- monoclinic SrAl4O7 (strontium dialuminate) in No. 15, uniaxial strain ε = -2% along [010]: DD-r2SCANH calculated minimum direct band gap 7.871 eV; vs experimental value: SrAl4O7 (C2/c): optical gap 5.11 eV (powder, doped with 15% Dy3+, combustion synthesis, UV absorption)